DFT results

cubic LiCu₃TiTe₄ (P4̄3m) (+4.5% biaxial strain in the (111) plane) was studied in r²SCAN (remark: without LO-TO splitting), where its highest zone-center phonon equals 292 cm-1. Within PBEsol, Y3Fe2Cd (P4/mmm) (remark: without LO-TO splitting) is found to have a highest zone-center phonon of 182 cm-1. Within HSE06+D3, Ga4Te2SeS (R3m) (remark: without LO-TO splitting) is found to have a highest zone-center phonon of 307 cm-1. Within PET-MAD-S 1.6 (machine-learned potential), tetragonal Rh₂ZnIn (P4/mmm) (on the lattice of Rh2ZnAl) (remark: without LO-TO splitting) is found to have a highest zone-center phonon of 259 cm-1. hexagonal CuZrSn (P6₃mc) was studied in PET-OMat-S (machine-learned potential) (remark: without LO-TO splitting), where its highest zone-center phonon equals 208 cm-1. Within HSE12s, tetragonal CaMg₂Al₂ (I4/mmm) (remark: without LO-TO splitting) is found to have a highest zone-center phonon of 358 cm-1. trigonal SrPbCu₂As₂ (P3̄m1) was studied in PET-OMat-S (machine-learned potential) (remark: without LO-TO splitting), where its highest zone-center phonon equals 196 cm-1. Within r²SCAN, hexagonal CdHgO₂ (P6₃/mmc) (remark: without LO-TO splitting) is found to have a highest zone-center phonon of 724 cm-1.